Simulation summary

According to PBEsol, Pb4SeTe3 [#65] has a calculated band gap of 0.31 eV. According to r2SCANh, ScInZnSe3 [#63] has a calculated band gap of 1.91 eV.